Simulation summary

[r2SCAN] Sc2Mn2Sn2C (space group C2/m): enthalpy of formation = -0.4 eV/atom